Simulation summary

BEEF-vdW run on Ir7Rh2 (space group P-31m), (10-10) surface, 8.1 Å film finished: WF = 5.08 eV
PBEsol run on In5N2PAs2 (space group R3m, rhombohedral) finished: ΔHf = 0.08 eV atom⁻¹
optB88-vdW run on Hf2Zr2NbS10 (space group P3m1, trigonal), v_S^{×} defect (site 1 of 10), 45-atom supercell, referenced to the pure elements (remark: doubtful: it includes the strain energy of another functional's geometry) finished: defect formation energy = 3.81 eV
r²SCAN+rVV10 run on La5Cu2Bi (space group I4/mcm), Pb substituting for Bi, 1 in 4 finished: average DOS within approximately ±0.4 eV of the Fermi level = 1.103 states/eV per atom
r²SCAN+D3(BJ)-ATM run on ordered GaSe0.5S0.5, v_Ga^{×} defect (next to 1 Ga, 2 S and 1 Se) in a sheet, simulation box of 32 atoms (remark: doubtful) finished: WF = 5.84 eV
vdW-DF3-opt1 run on CaMo6Te6 (space group P-6, hexagonal), v_Te^{×} defect (site 2 of 2), 26-atom supercell, referenced to the pure elements finished: defect formation energy = 2.62 eV
vdW-DF2 run on MgLa2MoO6 (space group R-3, rhombohedral), Hf_La defect, sublattice concentration 1/6 finished: average DOS within approximately ±0.4 eV of the Fermi level = 0.399 states/eV per atom, spin polarization P close to the Fermi level = 30.92 %, total spin moment ms of the cell = 4.725 μB, largest atomic spin magnetic moment = 2.269 μB
HSE06 run on CdCo2F6 (space group P-31m, trigonal), (10-11) surface plane, film thickness 13.2 Å finished: net magnetization = 0.67 μ_B/atom
r2SCAN run on BiMnSe3 (space group P21/m, monoclinic), (100) surface plane, film thickness 12.0 Å finished: WF = 4.95 eV
r2SCAN run on LaRh4Sn6 (space group I-42m, tetragonal) finished: unit-cell parameter a = 7.016 Å, unit-cell edge length c = 9.646 Å, D_calc = 8.833 g/cm^3, average nearest-neighbor distance = 2.664 Å, minimum nearest-neighbour distance = 2.582 Å
vdW-DF3-opt2 run on orthorhombic Ti3Sn (remark: doubtful: it includes the strain energy of another functional's geometry) finished: ΔHf = -0.32 eV atom⁻¹
PBEsol run on LaZr8 (space group I4/mmm, tetragonal) finished: average DOS within approximately ±0.4 eV of the Fermi level = 1.364 states/eV per atom